Simulation summary

Crystal & Symmetry & Theory & Remark & Energy of mixing from Ag5Cu and Li5Cu in the Amm2 structure [meV/atom] \\
\hline
Li4AgCu & Amm2 & DFT (LDA) & doubtful: it includes the strain energy of another functional's geometry & -112.4 \\